First-principles data

r²SCAN+D3(BJ) predicts that GaAlTe2 [P3m1] has an a-axis lattice constant of 4.072 Å, a lattice parameter c of 34.31 Å, a ρ of 4.744 g/cm3, an average distance from each atom to its closest neighbor of 2.570 Å and a mean spacing of neighbouring layers of 8.577 Å. DFT (PBEsol) gives InGaNAs [R3m] an a-axis lattice constant of 3.616 Å, a lattice parameter c of 19.81 Å, a ρ of 6.075 g/cm3, an average distance from each atom to its closest neighbor of 2.238 Å and a shortest interatomic distance d_min of 2.137 Å. DFT (PBE) gives CuAg3Cl4 [P-43m] an a-axis lattice constant of 5.888 Å. r2SCAN meta-GGA gives a phosphorus substitutional on sulfur (PS) (next to 2 Mo and 1 Re) in orthorhombic ReMoS₂Te₂ [Imm2] (sublattice concentration 1/8) an a-axis lattice constant of 7.014 Å, a b-axis length of 7.371 Å, a lattice parameter c of 10.30 Å, an average distance from the dopant site to its 3 nearest neighbors of 2.361 Å and a relative variation of the volume per atom of -0.035 %. r2SCAN meta-GGA gives an yttrium substitutional on scandium (YSc) in cubic PtSc₂Li [Fm-3m] (sublattice concentration 1/16) an a-axis lattice constant of 6.619 Å, an average distance from the dopant site to its 8 nearest neighbors of 2.933 Å and a relative variation of the volume per atom of 1.424 %. r2SCAN meta-GGA gives HfPtSi2 [Pmc21] an a-axis lattice constant of 3.274 Å, a b-axis length of 6.688 Å and a lattice parameter c of 6.037 Å. DFT (PBEsol) gives a lanthanum substitutional on titanium (LaTi) in perovskite AlTi₃C (sublattice concentration 1/24) an a-axis lattice constant of 4.183 Å, an average distance from the dopant site to its 2 nearest neighbors of 2.331 Å and a relative variation of the volume per atom of 3.068 %. DFT (PBE) gives orthorhombic AlGaAs₂ [Pmn2₁] an a-axis lattice constant of 4.060 Å, a b-axis length of 7.019 Å, a lattice parameter c of 6.674 Å, a ρ of 4.305 g/cm3, an average distance from each atom to its closest neighbor of 2.484 Å and a shortest interatomic distance d_min of 2.480 Å.